Formula & System & Method & Remark & ¹⁷O quadrupole coupling C_Q (eQV_zz/h) [MHz] \\
\hline
amorphous InGaZnO4 cooled from the melt at 3 K/ps & O atom (bonded to 4 In; 3.39 Å from the defect) at an O vacancy (charge 0; the missing O was bonded to 1 In, 1 Ga and 1 Zn; nearest metals Ga at 1.5 Å, Zn at 1.8 Å, In at 1.8 Å, In at 3.4 Å and Zn at 3.4 Å) & LAK on r²SCAN geometries & such values missed their lab check; a learned potential made the glass; the sign means little, as η is near 1 & 1.76 \\